formula & space group & case & method & remark & result \\
\hline
w-Al$_{0.67}$Sc$_{0.33}$N(0001) capacitor (Al(111) electrodes, shorted, V = 0) & - & 8 cation planes thick, ordered alloy with zigzag chains of the rarer cation, fcc Al strained to fit the film, abrupt single-domain model, with 1/3 N added for each outermost cation at its top interface, polarized toward the top interface & r2SCAN+rVV10 & not checked against measurements & average out-of-plane polar off-centering of cations relative to anions in the bulk 0.50 Å \\
[In(C$_{2}$H$_{5}$O$_{7}$P$_{2}$)(OH)(H$_{2}$O)$_{3}$]⁻ anion in water & - & octahedral, singlet, ligand bound by 2 phosphoryl O, protonated at alcohol O and phosphoryl O; ligand, in any protonation state: 1-hydroxyethane-1,1-diphosphonate & ωB97M-V/SMD//B3LYP-D4 with no outer waters & - & lowest Wiberg bond order from In to the ligand's phosphoryl O 0.35; highest Wiberg bond order from In to the ligand's phosphoryl O 0.40; In–OH Wiberg bond index 0.59; lowest In–OH2 Wiberg bond index 0.26; largest Wiberg index between indium and any aqua ligand 0.29 \\
aqueous-phase rupture of the Si–O linkage in Si(OH)F$_{2}$-OSiH$_{3}$, a cluster mimicking SiO$_{2}$, by a pair of HF molecules & - & associative reaction path, 1 M etchant as a preformed complex, 3 added explicit waters & r2SCAN-D4/SMD//B3LYP-D4 & this method missed its lab check & ΔG of adduct intermediate IM4 with respect to the separate reactants at 25 °C -0.6 kJ/mol; free-energy difference at 25 °C (fifth intermediate, an adduct, minus separated reactants) -15.2 kJ/mol; Gibbs energy of the sixth transition state relative to the separated reactants (Si-O breaks and H transfer, 25 °C) 14.0 kJ/mol; Gibbs energy ΔG of the post-reactive complex relative to the reactants at infinite separation (25 °C) -10.9 kJ/mol \\
gas-phase abstraction Ru(EtCp)(dmpd) + OH → Ru(CH3C(CH2)CHC(CH2)CH2)(EtCp) + H2O & - & dmpd: 2,4-dimethylpentadienyl & transition-state theory with Eckart tunneling on ωB97M-V//ωB97X-D3(BJ) & not checked against measurements; part of the path wasn't followed, so the barrier may be higher; overstated, as the saddle lies below the reactants & log10(k$_{∞}$/cm³ molecule⁻¹ s⁻¹) at 100 °C -11.9; log10(k$_{∞}$/cm³ molecule⁻¹ s⁻¹) at 200 °C -12.2; log10(k$_{∞}$/cm³ molecule⁻¹ s⁻¹) at 300 °C -12.4; log10(k$_{∞}$/cm³ molecule⁻¹ s⁻¹) at 400 °C -12.5 \\
Ag-for-B substitution in a suspended h-BN monolayer & - & - & r2SCAN+rVV10 & the carrier is lower when delocalised; such values missed their lab check & (0/+1) donor level above the valence band -0.68 eV; absolute (+1/0) transition level (vacuum level = 0) -6.72 eV \\
AlRu & Pm$\bar{3}$m & constant hydrostatic P = 4 GPa, tension ∥ [111], other σ$_{ij}$ relaxed, σ and ε referenced to the state under P alone & r2SCAN & run without spin, though a magnetic state lies lower at the highest stress; past the first instability in r2SCAN & separation of the ruthenium–aluminum neighbours most extended by the load at 30% applied tensile strain 3.337 Å \\
clean a-HfO$_{2}$ & - & ligand transfer O* + COF2 → O-COF* + F*, which hands F to a top Hf atom (originally bonded to 5 O), 1.19 nm² slab cell & rev-vdW-DF2//r2SCAN+rVV10 & not checked against measurements; one patch of a glass that a learned potential made & binding energy of the reactant on the surface before reaction (negative if bound) -1.84 eV; reaction energy referenced to the separated reactants -2.90 eV; lowest reaction energy found among the sites, separated reactants to product -3.07 eV \\
clean amorphous InGaZnO$_{4}$ & - & surface Zn atom (bonded to 4 O; 1.8 Å below the adsorbate-free surface's top heavy atom) beside reacted AlMe2Cl (split into CH3AlCl (on O) and CH3 (on O)), coverage = 0.86/nm2 & HSE06 ΔSCF on r2SCAN+rVV10 geometries & its lab check passed, but had no case like this; one small patch, and a learned potential made the glass; other products may be lower & binding energy offset of the zinc 2p3/2 photoemission peak from the substrate's own peak 0.13 eV \\
gas-phase reaction Al(CH3CH(CH3)O)(CH3)2 → Al(CH3)3 + CH3CHO & - & - & rev-vdW-DF2//PBE0-D3(BJ) & the same calculation in ωB97M-V missed its lab check on main-group barriers; the saddle lies below the separated products & one-step enthalpy of activation, 298 K 143.5 kJ/mol \\
HfO$_{2}$ (polar orthorhombic, No. 29) doped with In and Nb on 6.25% and 6.25% of the cation sites respectively & - & fully relaxed, one Hf$_{28}$In$_{2}$Nb$_{2}$O$_{64}$ special quasirandom structure (SQS), single-domain, x_1 along the long axis and x_3 along P, with P referenced to fluorite & PBEsol & not checked against measurements & piezoelectric tensor element e33 -1.38 C/m2; piezoelectric tensor element e31 -1.86 C/m2; piezoelectric tensor element e32 -1.44 C/m2; piezoelectric tensor element e15 -0.26 C/m2; piezoelectric tensor element e24 0.70 C/m2 \\
w-Al$_{0.833}$Zn$_{0.083}$Ti$_{0.083}$N with a 180° domain wall on (10$\bar{1}$0) & - & inversion boundary IDB* with zigzag structure, one sample of random alloy disorder on 216 sites & r2SCAN+rVV10 & not checked against measurements & wall energy 235 mJ/m²; average activation energy per unit wall area for moving a flat domain wall by one step 395 mJ/m² \\
α-Al$_{2}$O$_{3}$ & R$\bar{3}$c & point defect C$_{\mathrm{Al}}$, charge 0, spin 1/2, about C3 symmetry, nucleus: Al with 6 O at 1.76 to 2.19 Å, 2.95 Å from the atom with the most spin, mean of 3 alike & r2SCAN on HSE06 geometries & the isotropic part lacks core polarization & ²⁷Al isotropic hyperfine coupling constant 8.95 MHz; ²⁷Al anisotropic hyperfine constant b (A∥ = a + 2b) 1.22 MHz \\
gaseous SnH3(OH) & - & name: trihydrido(hydroxo)tin & ωB97M-V without VV10//ωB97X-D3(BJ) & - & molecular dipole moment 1.73 D \\
the gas-phase dissociative ionization e⁻ + As(OH)2 → As(OH)⁺ + OH + 2 e⁻ & - & - & CCSD(T)//ωB97X-D3(BJ) & not checked against measurements & thermodynamic threshold energy at 0 K 11.93 eV \\
free pair of neutral bromine and gold atoms & - & lowest state found, referenced to the free atoms & scalar-relativistic MP2 & not checked against measurements & two-body interaction energy at 0.5 Å separation 3270.4 eV; two-body interaction energy at 0.8 Å separation 600.5 eV; two-body interaction energy at 0.9 Å separation 368.0 eV; two-body interaction energy at 1 Å separation 226.2 eV; two-body interaction energy at 1.1 Å separation 140.0 eV; two-body interaction energy at 1.2 Å separation 87.24 eV \\
free pair of neutral argon and zinc atoms & - & lowest state found, referenced to the free atoms & scalar-relativistic ωB97M-V & not checked against measurements & two-body interaction energy at 0.5 Å separation 1047.5 eV; two-body interaction energy at 0.6 Å separation 567.0 eV; two-body interaction energy at 0.7 Å separation 318.6 eV; two-body interaction energy at 0.8 Å separation 192.0 eV; two-body interaction energy at 0.9 Å separation 122.8 eV; two-body interaction energy at 1 Å separation 81.37 eV \\